First-principles data

Within a search for surface states (r²SCAN), γ-Ca2GeO4 (face: (1 0 0), atoms: as cut) is found to have a theoretical E_g(surface) of 2.78 eV.
Sr5Ge2N6 (C2/c) was studied in a search for surface states (r²SCAN), where its theoretical E_g(surface) equals 1.52 eV.